Formula	Space group	Functional	Range-separation parameter μ [Å⁻¹]
hydrogen pentasulfide (H2S5)	C2/c	a fit to the RPA's screening (on r2SCAN's bands)	1.22
In2Te2Se	Cc	a fit to the RPA's screening (on r2SCAN's bands)	1.14
Rb2Se2O5	P1	a fit to the RPA's screening (on r2SCAN's bands)	1.28
delta-strontium metasilicate	-	a fit to the RPA's screening (on r2SCAN's bands)	1.40
monoclinic InVO4	C2/m	a fit to the RPA's screening (on r2SCAN's bands)	1.34
HgSH	P2_1/c	a fit to the RPA's screening (on r2SCAN's bands)	1.19
gallium aluminum nitride (GaAl2N3)	Cm	a fit to the RPA's screening (on r2SCAN's bands)	1.40
lanthanum vanadium oxide (LaV3O9)	P2_1/m	a fit to the RPA's screening (on r2SCAN's bands)	1.37